With r2SCAN+rVV10, we obtain for BaNH [Ibam] a volumetric mass density of 4.68 g/cc, an E_compound − E_competing phases of 17 meV atom⁻¹ and an atomization energy per atom of 3.89 eV/atom.
With PBEsol, we obtain for CaAl2Si2 [P-3m1] a volumetric mass density of 2.42 g/cc and a DOS at the Fermi level of 0.15 per eV per atom.